How well do first-principles methods describe MnSeO4·H2O (C2/c)?

### Density
| source | value | notes |
|---|---|---|
| measured | 3.48 g/cm³ | kieserite type, X-ray density |
| r²SCAN+U | 3.45 g/cm³ | calculated |
| r²SCAN+U+rVV10 | 3.55 g/cm³ | calculated |